OH-terminated α-cristobalite SiO2(101), 4.9 single SiOH/nm², reaction O-WF5* + SiH4 → O-WHF4* + SiH3F (ligand swap with a co-reactant; following O-H* + WF6 → O-WF5* + HF; the grafted W is bonded to one O of the surface), 1.63 nm² slab cell | ωB97M-V//r²SCAN+rVV10 (remark: not checked against measurements) | barrier height referenced to the adsorbed state: 1.08 eV | ΔETS with reactants at infinite separation as reference: 0.79 eV | reverse activation energy from the adsorbed products: 0.79 eV | overall barrier height, largest energy difference between any state and a later, higher one, counting desorption: 1.08 eV
otherwise clean Ge(001)-2×1, reaction Cl* + H* → HCl(g) (recombinative desorption) at neighbouring atoms of two dimers in one row (Ge-Cl and Sn-H), 2.56 nm² cell | transition-state theory on rev-vdW-DF2//r²SCAN+rVV10 (remark: r2SCAN+rVV10 missed its lab check on barriers; the products lie above the transition state) | log10[k(300 °C)/s⁻¹]: 5.3 | log10[k(400 °C)/s⁻¹]: 6.4 | log10[k(500 °C)/s⁻¹]: 7.3
Rh in Fm-3m, Al-C pair (Al on Rh's site and interstitial C), 108-site supercell | RPBE on rescaled r²SCAN geometries (remark: not checked against measurements) | Eb of the most stable configuration found (Eb > 0 for attraction): 0.113 eV
sphalerite-type ZnO with Mg occupying 50% of the cation sublattice, unstressed, disorder represented by a single Zn24Mg24O48 quasirandom cell | HSE06 on r²SCAN+rVV10 geometries (remark: not checked against measurements) | energy difference from the wurtzite phase, E − E_wurtzite: 40.5 meV per formula unit